Calculated properties

[r²SCAN] palladium silicide in No. 189, Ir diffusing by the vacancy mechanism, occupying the Pd lattice site, associated with a missing Pd atom (remark: not checked against measurements; activation energies built on it missed their lab check): migration barrier E_m (∥ [001]) = 1.46 eV, upper bound on the 3D migration barrier = 1.70 eV, E_saddle,max (solute hops) − E_min (solute–vacancy pair) = 1.46 eV
[PBEsol on r²SCAN geometries] niobium disilicide in No. 180, Ir diffusing by the vacancy mechanism, occupying the Nb lattice site, associated with a missing Nb atom (remark: not checked against measurements; an upper bound; activation energies built on it missed their lab check): migration barrier E_m (∥ [010]) = 5.06 eV, upper bound on the 3D migration barrier = 5.20 eV, E_saddle,max (solute hops) − E_min (solute–vacancy pair) = 4.54 eV
[optB86b-vdW on r²SCAN geometries] Ni2Al3 in P-3m1, Ti migration by the vacancy mechanism, on Al's site, paired with a vacancy of Al (remark: not checked against measurements; an upper bound; activation energies built on it missed their lab check): activation energy for migration within the (001) plane = 0.68 eV, upper bound on the 3D migration barrier = 0.98 eV, E_saddle,max (solute hops) − E_min (solute–vacancy pair) = 0.62 eV
[r²SCAN] zirconium disilicide in No. 63, Ru diffusing by the vacancy mechanism, replacing Zr, paired with a vacancy on the Zr sublattice, axis lengths c < a < b (remark: not checked against measurements; activation energies built on it missed their lab check): migration barrier E_m (∥ [100]) = 3.66 eV, upper-bound migration barrier for diffusion in the (010) plane = 3.89 eV, upper bound on the 3D migration barrier = 5.23 eV, E_saddle,max (solute hops) − E_min (solute–vacancy pair) = 3.66 eV
[RPBE on r²SCAN geometries] molybdenum phosphide in No. 187, Ir diffusing by the vacancy mechanism, occupying the P lattice site, associated with a missing P atom (remark: not checked against measurements; an upper bound; activation energies built on it missed their lab check): activation energy for migration within the (001) plane = 1.79 eV, upper bound on the 3D migration barrier = 3.28 eV, E_saddle,max (solute hops) − E_min (solute–vacancy pair) = 1.17 eV
[r²SCAN] tungsten in No. 223, Sc diffusing by the vacancy mechanism, occupying the W lattice site, associated with a missing W atom (remark: not checked against measurements): migration barrier E_m (∥ [010]) = 3.63 eV, upper bound on the 3D migration barrier = 3.80 eV, E_saddle,max (solute hops) − E_min (solute–vacancy pair) = 3.63 eV, vacancy–solute binding energy, positive for attraction = 0.73 eV
[PBEsol] diffusion of the interstitial B in bulk tetragonal MoSi2 (remark: the same calculation in r2SCAN missed its lab check): migration energy = 1.95 eV
[r²SCAN] zirconium in No. 194, Pd diffusing by the vacancy mechanism, occupying the Zr lattice site, associated with a missing Zr atom (remark: not checked against measurements): activation energy for migration within the (001) plane = 0.86 eV, upper bound on the 3D migration barrier = 0.88 eV, E_saddle,max (solute hops) − E_min (solute–vacancy pair) = 0.86 eV, vacancy–solute binding energy, positive for attraction = 0.14 eV